First-principles data

Compound; Space group; Case; Functional; Remark; Result
hcp Al; P63/mmc, No. 194; substitutional As (AsAl), on 1 of 36 sublattice sites; r2SCAN-L; doubtful: it includes the strain energy of another functional's geometry; substitution energy 0.8 eV
TaMo8; I4/mmm; W substituting for Mo (next to 6 Mo and 2 Ta), 1 in 24; PBEsol; -; density of states within about 0.4 eV of the Fermi level 0.582 states/eV per atom
Ge2MnSe4; R-3m, No. 166; Fe atom occupying a Mn lattice site (FeMn), on 1 of 4 sublattice sites; r2SCAN+rVV10; -; "density of states within about 0.4 eV of the Fermi level 0.344 states/eV per atom; spin polarisation near the Fermi level 29.99 %; net spin moment of the cell 14.26 μB; largest spin moment on one atom 3.939 μB"
ordered MgS0.5Se0.5; Pmmn, No. 59; -; HSE06; -; theoretical band gap 2.9 eV